{"compound": "single Ni adatom on monolayer h-BN under 1.5% of biaxial tension", "method": "transition-state theory on PBEsol", "remark": "the same calculation in r2SCAN+rVV10 missed its lab check on barriers; the prefactor is assumed, and may be tenfold off", "surface-diffusion hop rate per path, lowest-barrier direction, 25 °C [s⁻¹]": 2.7e+07, "surface-diffusion hop rate per path, lowest-barrier direction, 100 °C [s⁻¹]": 4.1e+08, "surface-diffusion hop rate per path, lowest-barrier direction, 250 °C [s⁻¹]": 9.6e+09, "surface-diffusion hop rate per path, lowest-barrier direction, 400 °C [s⁻¹]": 5.9e+10}
{"compound": "single lead atom on the (111) face of gold", "method": "transition-state theory on r2SCAN+rVV10", "remark": "this method missed its lab check on barriers; only a scale, as the barrier is under 3 kT", "surface-diffusion hop rate per path, lowest-barrier direction, 250 °C [s⁻¹]": 1.2e+11, "surface-diffusion hop rate per path, lowest-barrier direction, 400 °C [s⁻¹]": 2e+11}
{"compound": "adsorbed Ga monomer on Si(100)-(2×1) with one H at each end of every surface dimer", "method": "transition-state theory on rev-vdW-DF2 with r2SCAN+rVV10's prefactor", "remark": "the same calculation in r2SCAN+rVV10 missed its lab check on barriers", "surface-diffusion hop rate per path, lowest-barrier direction, 25 °C [s⁻¹]": 1.7e+10, "surface-diffusion hop rate per path, lowest-barrier direction, 100 °C [s⁻¹]": 4.3e+10}
{"compound": "single Nb adatom on one-layer WSe2", "method": "transition-state theory on HSE06//r2SCAN+rVV10 with r2SCAN+rVV10's prefactor", "remark": "the same calculation in r2SCAN+rVV10 missed its lab check on barriers; the adatom is metastable, as it's lower once it enters or rearranges the surface", "surface-diffusion hop rate per path, lowest-barrier direction, 25 °C [s⁻¹]": 6e+06, "surface-diffusion hop rate per path, lowest-barrier direction, 100 °C [s⁻¹]": 1.1e+08, "surface-diffusion hop rate per path, lowest-barrier direction, 250 °C [s⁻¹]": 2.8e+09, "surface-diffusion hop rate per path, lowest-barrier direction, 400 °C [s⁻¹]": 1.7e+10}
{"compound": "single gallium atom on the (111) face of platinum", "method": "transition-state theory on PBEsol with r2SCAN+rVV10's prefactor", "remark": "the same calculation in r2SCAN+rVV10 missed its lab check on barriers", "surface-diffusion hop rate per path, lowest-barrier direction, 25 °C [s⁻¹]": 3.3e+09, "surface-diffusion hop rate per path, lowest-barrier direction, 100 °C [s⁻¹]": 1.3e+10, "surface-diffusion hop rate per path, lowest-barrier direction, 250 °C [s⁻¹]": 5.8e+10}
{"compound": "a single H adatom on W(100)", "method": "transition-state theory on r2SCAN+rVV10", "remark": "this method missed its lab check on barriers; the slab's magnetism may be an artefact", "surface-diffusion hop rate per path, lowest-barrier direction, 25 °C [s⁻¹]": 4.2e+06, "surface-diffusion hop rate per path, lowest-barrier direction, 100 °C [s⁻¹]": 9.4e+07, "surface-diffusion hop rate per path, lowest-barrier direction, 250 °C [s⁻¹]": 3.5e+09, "surface-diffusion hop rate per path, lowest-barrier direction, 400 °C [s⁻¹]": 2.7e+10}
{"compound": "isolated Al adatom on Cu(100) under 3% biaxial tensile strain", "method": "transition-state theory on RPBE with r2SCAN+rVV10's prefactor", "remark": "not checked against measurements", "surface-diffusion hop rate per path, lowest-barrier direction, 25 °C [s⁻¹]": 8100, "surface-diffusion hop rate per path, lowest-barrier direction, 100 °C [s⁻¹]": 500000, "surface-diffusion hop rate per path, lowest-barrier direction, 250 °C [s⁻¹]": 5.5e+07, "surface-diffusion hop rate per path, lowest-barrier direction, 400 °C [s⁻¹]": 7.5e+08}
{"compound": "single platinum atom on the (110) face of iridium", "method": "transition-state theory on RPBE with PBEsol's prefactor", "remark": "the same calculation in r2SCAN+rVV10 missed its lab check on barriers", "surface-diffusion hop rate per path, lowest-barrier direction, 25 °C [s⁻¹]": 0.18, "surface-diffusion hop rate per path, lowest-barrier direction, 100 °C [s⁻¹]": 73, "surface-diffusion hop rate per path, lowest-barrier direction, 250 °C [s⁻¹]": 66000, "surface-diffusion hop rate per path, lowest-barrier direction, 400 °C [s⁻¹]": 2.9e+06}
{"compound": "single palladium atom on the (111) face of rhodium", "method": "transition-state theory on r2SCAN+rVV10 with PBEsol's prefactor", "remark": "this method missed its lab check on barriers; the slab's magnetism may be an artefact", "surface-diffusion hop rate per path, lowest-barrier direction, 25 °C [s⁻¹]": 9.7e+09, "surface-diffusion hop rate per path, lowest-barrier direction, 100 °C [s⁻¹]": 2.7e+10}
{"compound": "a single Ti adatom on Mo(211)", "method": "transition-state theory on r2SCAN+rVV10", "remark": "this method missed its lab check on barriers; the slab's magnetism may be an artefact", "surface-diffusion hop rate per path, lowest-barrier direction, 25 °C [s⁻¹]": 490000, "surface-diffusion hop rate per path, lowest-barrier direction, 100 °C [s⁻¹]": 1.1e+07, "surface-diffusion hop rate per path, lowest-barrier direction, 250 °C [s⁻¹]": 4e+08, "surface-diffusion hop rate per path, lowest-barrier direction, 400 °C [s⁻¹]": 2.9e+09}
{"compound": "a single Ga adatom on TiN(111), with a full layer of O in the places of the next N", "method": "transition-state theory on rev-vdW-DF2 with r2SCAN+rVV10's prefactor", "remark": "the same calculation in r2SCAN+rVV10 missed its lab check on barriers; an idealized termination; only a scale, as the barrier is under 3 kT", "surface-diffusion hop rate per path, lowest-barrier direction, 25 °C [s⁻¹]": 4.1e+11, "surface-diffusion hop rate per path, lowest-barrier direction, 100 °C [s⁻¹]": 5.3e+11, "surface-diffusion hop rate per path, lowest-barrier direction, 250 °C [s⁻¹]": 7.3e+11, "surface-diffusion hop rate per path, lowest-barrier direction, 400 °C [s⁻¹]": 8.7e+11}
{"compound": "single O atom adsorbed on clean GaAs(110)", "method": "transition-state theory on r2SCAN+rVV10", "remark": "this method missed its lab check on barriers; the saddle lies beneath the surface", "surface-diffusion hop rate per path, lowest-barrier direction, 25 °C [s⁻¹]": 2.6e-19, "surface-diffusion hop rate per path, lowest-barrier direction, 100 °C [s⁻¹]": 5.6e-13, "surface-diffusion hop rate per path, lowest-barrier direction, 250 °C [s⁻¹]": 9.4e-06, "surface-diffusion hop rate per path, lowest-barrier direction, 400 °C [s⁻¹]": 0.097}
{"compound": "a single Nb adatom on Zr(0001)", "method": "transition-state theory on PBEsol", "remark": "the same calculation in r2SCAN+rVV10 missed its lab check on barriers", "surface-diffusion hop rate per path, lowest-barrier direction, 25 °C [s⁻¹]": 1.2e+09, "surface-diffusion hop rate per path, lowest-barrier direction, 100 °C [s⁻¹]": 4.7e+09, "surface-diffusion hop rate per path, lowest-barrier direction, 250 °C [s⁻¹]": 2.3e+10, "surface-diffusion hop rate per path, lowest-barrier direction, 400 °C [s⁻¹]": 5.5e+10}
{"compound": "isolated Mo adatom on Al(111) under 3% biaxial compressive strain", "method": "transition-state theory on PBEsol", "remark": "not checked against measurements; the adatom is metastable, as it's lower once it enters or rearranges the surface; functionals disagree on its spin; the prefactor is assumed, and may be tenfold off", "surface-diffusion hop rate per path, lowest-barrier direction, 25 °C [s⁻¹]": 220000, "surface-diffusion hop rate per path, lowest-barrier direction, 100 °C [s⁻¹]": 8.6e+06, "surface-diffusion hop rate per path, lowest-barrier direction, 250 °C [s⁻¹]": 6.2e+08, "surface-diffusion hop rate per path, lowest-barrier direction, 400 °C [s⁻¹]": 7e+09}
{"compound": "single manganese atom on the (0001) face of hafnium", "method": "transition-state theory on RPBE with PBEsol's prefactor", "remark": "the same calculation in r2SCAN+rVV10 missed its lab check on barriers; the adatom is metastable, as it's lower once it enters or rearranges the surface; the slab's magnetism may be an artefact; only a scale, as the barrier is under 3 kT", "surface-diffusion hop rate per path, lowest-barrier direction, 100 °C [s⁻¹]": 1.5e+11, "surface-diffusion hop rate per path, lowest-barrier direction, 250 °C [s⁻¹]": 2.9e+11, "surface-diffusion hop rate per path, lowest-barrier direction, 400 °C [s⁻¹]": 4.4e+11}
{"compound": "a single In adatom on bare α-quartz SiO2(0001), closed by siloxane bridges", "method": "transition-state theory on HSE06//r2SCAN+rVV10", "remark": "the same calculation in r2SCAN+rVV10 missed its lab check on barriers; the prefactor is assumed, and may be tenfold off; only a scale, as the barrier is under 3 kT", "surface-diffusion hop rate per path, lowest-barrier direction, 25 °C [s⁻¹]": 2.7e+12, "surface-diffusion hop rate per path, lowest-barrier direction, 100 °C [s⁻¹]": 4e+12, "surface-diffusion hop rate per path, lowest-barrier direction, 250 °C [s⁻¹]": 6.8e+12, "surface-diffusion hop rate per path, lowest-barrier direction, 400 °C [s⁻¹]": 9.8e+12}
{"compound": "single Zr atom adsorbed on clean ZrN(100)", "method": "transition-state theory on r2SCAN+rVV10", "remark": "this method missed its lab check on barriers; the program warned about an electronic state", "surface-diffusion hop rate per path, lowest-barrier direction, 25 °C [s⁻¹]": 1.3e-05, "surface-diffusion hop rate per path, lowest-barrier direction, 100 °C [s⁻¹]": 0.037, "surface-diffusion hop rate per path, lowest-barrier direction, 250 °C [s⁻¹]": 320, "surface-diffusion hop rate per path, lowest-barrier direction, 400 °C [s⁻¹]": 49000}
{"compound": "isolated osmium atom adsorbed on the graphene basal plane", "method": "transition-state theory on rev-vdW-DF2", "remark": "the same calculation in r2SCAN+rVV10 missed its lab check on barriers; the prefactor is assumed, and may be tenfold off", "surface-diffusion hop rate per path, lowest-barrier direction, 25 °C [s⁻¹]": 560000, "surface-diffusion hop rate per path, lowest-barrier direction, 100 °C [s⁻¹]": 1.8e+07, "surface-diffusion hop rate per path, lowest-barrier direction, 250 °C [s⁻¹]": 1e+09, "surface-diffusion hop rate per path, lowest-barrier direction, 400 °C [s⁻¹]": 1.1e+10}
{"compound": "single zinc atom on the (0001) face of ruthenium", "method": "transition-state theory on r2SCAN+rVV10", "remark": "this method missed its lab check on barriers; the program warned about an electronic state", "surface-diffusion hop rate per path, lowest-barrier direction, 25 °C [s⁻¹]": 3.8e+10, "surface-diffusion hop rate per path, lowest-barrier direction, 100 °C [s⁻¹]": 8.3e+10}
{"compound": "single Zr atom adsorbed on clean TaC(100)", "method": "transition-state theory on RPBE with r2SCAN+rVV10's prefactor", "remark": "the same calculation in r2SCAN+rVV10 missed its lab check on barriers; only a scale, as the barrier is under 3 kT", "surface-diffusion hop rate per path, lowest-barrier direction, 250 °C [s⁻¹]": 1.1e+11, "surface-diffusion hop rate per path, lowest-barrier direction, 400 °C [s⁻¹]": 1.8e+11}
{"compound": "isolated Ir adatom on Ni(111) under 1.5% biaxial compressive strain", "method": "transition-state theory on r2SCAN+rVV10", "remark": "not checked against measurements; the prefactor is assumed, and may be tenfold off; only a scale, as the barrier is under 3 kT", "surface-diffusion hop rate per path, lowest-barrier direction, 25 °C [s⁻¹]": 8.9e+11, "surface-diffusion hop rate per path, lowest-barrier direction, 100 °C [s⁻¹]": 1.6e+12, "surface-diffusion hop rate per path, lowest-barrier direction, 250 °C [s⁻¹]": 3.6e+12, "surface-diffusion hop rate per path, lowest-barrier direction, 400 °C [s⁻¹]": 5.9e+12}
{"compound": "isolated Cr adatom on a 1T-PtS2 monolayer", "method": "transition-state theory on HSE06//r2SCAN+rVV10 with r2SCAN+rVV10's prefactor", "remark": "the same calculation in r2SCAN+rVV10 missed its lab check on barriers", "surface-diffusion hop rate per path, lowest-barrier direction, 25 °C [s⁻¹]": 2.1e+09, "surface-diffusion hop rate per path, lowest-barrier direction, 100 °C [s⁻¹]": 9.1e+09, "surface-diffusion hop rate per path, lowest-barrier direction, 250 °C [s⁻¹]": 4.8e+10, "surface-diffusion hop rate per path, lowest-barrier direction, 400 °C [s⁻¹]": 1.2e+11}
{"compound": "single C adatom on clean NiSi(010) (Pnma setting with b as the shortest axis)", "method": "transition-state theory on r2SCAN+rVV10", "remark": "this method missed its lab check on barriers; a lower route may have been missed; probably depends on the cell's size; the thin slab distorts; the surface is metastable, as it has a lower form", "surface-diffusion hop rate per path, lowest-barrier direction, 25 °C [s⁻¹]": 1.3e-09, "surface-diffusion hop rate per path, lowest-barrier direction, 100 °C [s⁻¹]": 3.5e-05, "surface-diffusion hop rate per path, lowest-barrier direction, 250 °C [s⁻¹]": 4.2, "surface-diffusion hop rate per path, lowest-barrier direction, 400 °C [s⁻¹]": 2800}
{"compound": "single Sb adatom on one-layer WS2", "method": "transition-state theory on r2SCAN+rVV10", "remark": "this method missed its lab check on barriers; the search for paths was incomplete; the prefactor is assumed, and may be tenfold off; only a scale, as the barrier is under 3 kT", "surface-diffusion hop rate per path, lowest-barrier direction, 25 °C [s⁻¹]": 4.2e+12, "surface-diffusion hop rate per path, lowest-barrier direction, 100 °C [s⁻¹]": 5.7e+12, "surface-diffusion hop rate per path, lowest-barrier direction, 250 °C [s⁻¹]": 8.7e+12, "surface-diffusion hop rate per path, lowest-barrier direction, 400 °C [s⁻¹]": 1.2e+13}
{"compound": "single zirconium atom on the (0001) face of osmium", "method": "transition-state theory on RPBE with r2SCAN+rVV10's prefactor", "remark": "the same calculation in r2SCAN+rVV10 missed its lab check on barriers", "surface-diffusion hop rate per path, lowest-barrier direction, 25 °C [s⁻¹]": 570000, "surface-diffusion hop rate per path, lowest-barrier direction, 100 °C [s⁻¹]": 1.2e+07, "surface-diffusion hop rate per path, lowest-barrier direction, 250 °C [s⁻¹]": 4.1e+08, "surface-diffusion hop rate per path, lowest-barrier direction, 400 °C [s⁻¹]": 2.9e+09}
{"compound": "isolated Au adatom on Co(0001) under 3% biaxial tensile strain", "method": "transition-state theory on RPBE", "remark": "not checked against measurements", "surface-diffusion hop rate per path, lowest-barrier direction, 25 °C [s⁻¹]": 3.8e+10}
{"compound": "isolated H adatom on a 1T-PtSe2 monolayer", "method": "transition-state theory on r2SCAN+rVV10", "remark": "this method missed its lab check on barriers; the prefactor is assumed, and may be tenfold off", "surface-diffusion hop rate per path, lowest-barrier direction, 25 °C [s⁻¹]": 3300, "surface-diffusion hop rate per path, lowest-barrier direction, 100 °C [s⁻¹]": 300000, "surface-diffusion hop rate per path, lowest-barrier direction, 250 °C [s⁻¹]": 5.6e+07, "surface-diffusion hop rate per path, lowest-barrier direction, 400 °C [s⁻¹]": 1.1e+09}
{"compound": "a single Zr adatom on Nb(110)", "method": "transition-state theory on RPBE with r2SCAN+rVV10's prefactor", "remark": "the same calculation in r2SCAN+rVV10 missed its lab check on barriers", "surface-diffusion hop rate per path, lowest-barrier direction, 25 °C [s⁻¹]": 2.4e+09, "surface-diffusion hop rate per path, lowest-barrier direction, 100 °C [s⁻¹]": 8.6e+09, "surface-diffusion hop rate per path, lowest-barrier direction, 250 °C [s⁻¹]": 3.8e+10}
{"compound": "single C adatom on a clean WC(0001) slab terminated by W", "method": "transition-state theory on RPBE with r2SCAN+rVV10's prefactor", "remark": "the same calculation in r2SCAN+rVV10 missed its lab check on barriers", "surface-diffusion hop rate per path, lowest-barrier direction, 25 °C [s⁻¹]": 170, "surface-diffusion hop rate per path, lowest-barrier direction, 100 °C [s⁻¹]": 22000, "surface-diffusion hop rate per path, lowest-barrier direction, 250 °C [s⁻¹]": 5.7e+06, "surface-diffusion hop rate per path, lowest-barrier direction, 400 °C [s⁻¹]": 1.2e+08}
{"compound": "single chromium atom on the (0001) face of magnesium", "method": "transition-state theory on r2SCAN+rVV10", "remark": "this method missed its lab check on barriers; only a scale, as the barrier is under 3 kT", "surface-diffusion hop rate per path, lowest-barrier direction, 25 °C [s⁻¹]": 1.4e+12, "surface-diffusion hop rate per path, lowest-barrier direction, 100 °C [s⁻¹]": 1.4e+12, "surface-diffusion hop rate per path, lowest-barrier direction, 250 °C [s⁻¹]": 1.4e+12, "surface-diffusion hop rate per path, lowest-barrier direction, 400 °C [s⁻¹]": 1.5e+12}
{"compound": "a single P adatom on Zn(0001)", "method": "transition-state theory on r2SCAN+rVV10", "remark": "this method missed its lab check on barriers; the prefactor is assumed, and may be tenfold off", "surface-diffusion hop rate per path, lowest-barrier direction, 25 °C [s⁻¹]": 8.7e+07, "surface-diffusion hop rate per path, lowest-barrier direction, 100 °C [s⁻¹]": 1e+09, "surface-diffusion hop rate per path, lowest-barrier direction, 250 °C [s⁻¹]": 1.9e+10, "surface-diffusion hop rate per path, lowest-barrier direction, 400 °C [s⁻¹]": 1e+11}
{"compound": "single Au atom adsorbed on clean InP(110)", "method": "transition-state theory on rev-vdW-DF2 with r2SCAN+rVV10's prefactor", "remark": "the same calculation in r2SCAN+rVV10 missed its lab check on barriers", "surface-diffusion hop rate per path, lowest-barrier direction, 25 °C [s⁻¹]": 1.3e+10, "surface-diffusion hop rate per path, lowest-barrier direction, 100 °C [s⁻¹]": 3.3e+10}